- Al(N(CH₃)₂)2Cl(ad) → Al(N(CH₃)₂)2(ad) + Cl(ad) on NiAl(100) (Al-terminated): rev-vdW-DF2 Al–Cl distance in the transition state, breaking bond 3.32 Å, absolute value of the transition-state imaginary frequency, frozen slab 45 1/cm, q_Bader(ads) at the TS -1.49 e, ZPVE correction to the forward barrier height -0.05 eV